thallium mercury plutonium oxide (Tl4HgPu3O12) [Im-3m] by r²SCAN → μ_0M_s 0.22 T
NiPt2Cu5 [Pbam] by r²SCAN → μ_0M_s 0.094 T, spin polarization P at the Fermi energy -19 %
lithium manganese iron oxide (Li6MnFe2O6) [C2/m] by r²SCAN+U → μ_0M_s 0.26 T
Sc3RhAg intermetallic [Cmcm] by r²SCAN → μ_0M_s 0.16 T, spin polarization P at the Fermi energy 8 %
barium strontium cobalt oxide (BaSrCo2O6) [P-6m2] by r²SCAN+U → μ_0M_s 0.18 T
Fe2Co3Al intermetallic [Cmmm] by r²SCAN → μ_0M_s 1.70 T, spin polarization P at the Fermi energy 97 %
BaCuVTe3 [Cmcm] by r²SCAN+rVV10 → μ_0M_s 0.15 T, spin polarization P at the Fermi energy 78 %
C9H13ClCuN2O3 [P2_1] by r²SCAN+rVV10 → μ_0M_s 0.043 T
CrFe2Rh intermetallic [I-4m2] by r²SCAN → μ_0M_s 0.70 T, spin polarization P at the Fermi energy -39 %
EuK2O12P4 [I-4] by r²SCAN → μ_0M_s 0.29 T
bismuth oxide (Bi25O38) [P1] by r²SCAN → μ_0M_s 0.011 T
europium scandium tin oxide (Eu2Sc2Sn2O) [I4/mmm] by r²SCAN → μ_0M_s 0.96 T, spin polarization P at the Fermi energy 28 %
francium silver plutonium sulfide (FrAgPuS3) [Cmcm] by r²SCAN+rVV10 → μ_0M_s 0.28 T
Sc5Bi3 intermetallic [P6_3/mcm] by r²SCAN → μ_0M_s 0.091 T, spin polarization P at the Fermi energy 0.0 %
Fe3CrV2(PO4)6 [P1] by r²SCAN+U → μ_0M_s 0.055 T
InGa2NpI6 [R3] by r²SCAN+U → μ_0M_s 0.11 T
bismuth copper rhodium oxide (Bi2CuRhO6) [P2_1/c] by r²SCAN+U → μ_0M_s 0.001 T, spin polarization P at the Fermi energy 54 %
HfMn4Pt15 intermetallic [P4/mmm] by r²SCAN → μ_0M_s 0.71 T, spin polarization P at the Fermi energy 21 %
Heusler Co2FeIn [Fm-3m] by r²SCAN → μ_0M_s 1.22 T, spin polarization P at the Fermi energy -44 %
ZrNi5 intermetallic [Cmmm] by r²SCAN → μ_0M_s 0.18 T, spin polarization P at the Fermi energy -49 %
Mn3Pt12Sn intermetallic [P4/mmm] by r²SCAN → μ_0M_s 0.67 T, spin polarization P at the Fermi energy 11 %
SrPtSbO6 [P312] by r²SCAN → μ_0M_s 0.090 T, spin polarization P at the Fermi energy -100 %
yttrium gold telluride (Y7Au2Te2) [Imm2] by r²SCAN → μ_0M_s 0.062 T, spin polarization P at the Fermi energy 18 %
Ba8AgZn2 intermetallic [C2/m] by r²SCAN → μ_0M_s 0.021 T, spin polarization P at the Fermi energy -11 %
Ti5Mn4Fe intermetallic [P4/mmm] by r²SCAN → μ_0M_s 0.34 T, spin polarization P at the Fermi energy -63 %
CrNi7 intermetallic [P-6m2] by r²SCAN → μ_0M_s 1.02 T, spin polarization P at the Fermi energy -49 %
K3Sc3UTe8 [R-3m] by r²SCAN+rVV10 → μ_0M_s 0.045 T
CrSAt [Pmmn] by r²SCAN+rVV10 → μ_0M_s 0.44 T
lead nickel scandium oxide (PbNi2ScO6) [R3] by r²SCAN+U → μ_0M_s 0.32 T, spin polarization P at the Fermi energy 100 %
Pd3PtCu intermetallic [P2_1/m] by r²SCAN → μ_0M_s 0.22 T, spin polarization P at the Fermi energy -61 %
La6NiRu2 intermetallic [C2/m] by r²SCAN → μ_0M_s 0.031 T, spin polarization P at the Fermi energy 12 %
TiMnSn [P63/mmc] by r²SCAN → μ_0M_s 0.46 T, spin polarization P at the Fermi energy -21 %